Simulation summary

DFT-HSE06 gives Cs2RbScF6 [I4/m] a calculated least direct gap of 8.87 eV and a calculated band gap with spin-orbit coupling of 8.80 eV.

DFT-HSE06 predicts that Rb2RuCl5F [I4mm, No. 107] has a calculated least direct gap of 2.09 eV.

DFT-HSE06 predicts that B-Nb2O5 [C2/c] has a calculated least direct gap of 4.22 eV and a calculated band gap with spin-orbit coupling of 4.07 eV. Experimentally, Nb2O5 (orthorhombic, Pbam) has a band gap of 3.5 eV. Experimentally, Nb2O5 (phase not stated) has a band gap of 3.4 eV (approximate).

DFT-r2SCAN gives SmPuN2Br [P21/m, No. 11] (remark: 4f levels left out) a calculated least direct gap of 0.74 eV.